First-principles data

According to DFT-r2SCAN, Ga$_{27}$As$_{25}$N$_{2}$ (P1, no. 1) has a modulus of rigidity of 49 GPa and a Young's modulus of 121 GPa.
According to DFT-r2SCAN, GaHf$_{2}$ (I4/mcm, no. 140) has a modulus of rigidity of 73 GPa and a Young's modulus of 183 GPa.
At the DFT-r2SCAN level, CoTe$_{7}$Se$_{8}$O$_{32}$ (P1, no. 1) shows an atomic volume of 15.6 Å3/atom.
According to DFT-r2SCAN, a neutral N-site vacancy (VN) in WYN$_{3}$ (C2/c, no. 15) (under nitrogen-rich conditions) has a formation energy of 3.29 eV.
At the r²SCAN+D4 level, RhPrI (P$\bar{3}$m1, no. 164) shows an incompressibility of 35 GPa.
At the DFT-r2SCAN level, Ti3Fe2Be (P4/mmm) shows a ΔH$_{f}$ of -0.21 eV/atom.
According to r²SCAN+rVV10, the (110) surface of Ba2ZnMoO6 (Fm-3m) (remark: about 1.2 eV less on a face of like energy) has an electron affinity E$_{ea}$ calculated with a semilocal XC functional of 3.68 eV and a depth of the valence band maximum below the vacuum level in semilocal DFT of 6.22 eV.
According to DFT-r2SCAN, Heusler AlHfRh$_{2}$ has a mass density of 11.12 g/cm³, an energy above the convex hull of competing phases of 20 meV per atom, an E$_{coh}$ of 6.28 eV/atom and a DOS at E$_{F}$ of 0.71 per eV per atom.
At the DFT-r2SCAN level, the (20$\bar{1}$) surface of AuPd$_{4}$B (C2/m, no. 12) shows a specific surface energy of 1.47 J m-2.
In experiments on TaON (P21/c), the band gap is 2.4 eV. At the DD-RSH-CAM with spin-orbit coupling level, β-TaON (P2$_{1}$/c, no. 14) shows a theoretical energy band gap of 3.33 eV.
According to DFT-HSE06, Ag$_{3}$ScP$_{2}$O$_{8}$ (C2/m, no. 12) has a theoretical energy band gap of 3.32 eV.
At the DFT-HSE06 level, Cu$_{2}$BaSiS$_{4}$ (P3$_{1}$21, no. 152) shows a theoretical energy band gap of 3.26 eV.
According to DFT-r2SCAN, B in an interstitial position (B$_\text{i}$) in Zr$_{3}$MgN (Pm$\bar{3}$m, no. 221) has a single-atom boron binding energy in the host of 0.45 eV, a relaxation volume Ω$_{rel}$ of an interstitial boron atom of 7.5 Å^3 and a M$_{tot}$(host cell + one B atom) − M$_{tot}$(host cell) of 0.00 μ_B.
According to r²SCAN+rVV10, Cd$_{6}$Ag$_{7}$ (R$\bar{3}$m, no. 166) has a ΔH$_{f}$ of 0.00 eV/atom.
At the DFT-r2SCAN level, the (211) surface of InHo (Pm$\bar{3}$m, no. 221) shows a specific surface energy of 1.05 J m-2.
According to DFT-HSE06, GaAlN2 (P3m1) has a HSE06 integrated intensity of the strongest infrared band of 1406 km/mol per formula unit, a summed intensity of all IR-active modes per unit volume with the HSE06 hybrid functional of 90.31 km/mol per Å³, a relative contribution of the most intense peak to the total infrared intensity at the HSE06 level of 36 % and an ω$_{max}$(Γ) in HSE06 without LO-TO splitting of 728 1/cm.